{"compound": "Ca₂Sb₂O₇ (calcium pyroantimonate)", "space_group": "C2/m, no. 12", "method": "DFT (r2SCAN)", "density [g/cm³]": 4.077, "mean distance to the nearest neighbour [Å]": 1.952, "lattice constant a [Å]": 6.711, "lattice constant b [Å]": 9.929, "lattice constant c [Å]": 5.424, "β of the conventional cell [°]": 100.9}
{"compound": "ZnI2", "space_group": "P-3m1", "method": "HSE06+D3", "density [g/cm³]": 5.355, "mean distance to the nearest neighbour [Å]": 2.842, "lattice constant a [Å]": 4.051, "lattice constant c [Å]": 6.966, "mean distance from the I site to its 3 nearest neighbours [Å]": 2.842, "observed": "density = 4.7 g/cm³ (CdI2 type), a = 4.25, c = 6.54 Å (CdI2 type)"}